Task: estimate the r2SCAN result for a titanium interstitial defect (Ti_{i}) in ordered Ga0.75Al0.25P (space group P-43m, #215) (alloy with an ordered atomic arrangement).
Answer: shortest Ti–P separation, defect charge +4 2.35 Å, shortest Ti–Ga separation, defect charge +2 2.58 Å, shortest Ti–Ga separation, defect charge +1 2.54 Å, shortest Ti–Ga separation, defect charge 0 2.52 Å and shortest Ti–Ga separation, defect charge -1 2.51 Å